Calculated properties

We ran r2SCAN+SOC on orthorhombic Rh$_3$PtAl$_4$ (Pmmm) and found that its computed E$_g$ is 0.00 eV.